When KCuSiAs2 in #119 is calculated with r²SCAN+rVV10, the net magnetic moment is 0.00 μB/atom.

We ran DFT-r2SCAN on Cs2TlAgCl6 in Fm-3m and found that its net magnetic moment is 0.00 μB/atom.

We ran rev-vdW-DF2 on Au2SnBr8 in #12 and found that its net magnetic moment is 0.00 μB/atom.

We ran DFT-r2SCAN on YFe2N2 in #164 and found that its net magnetic moment is 1.40 μB/atom.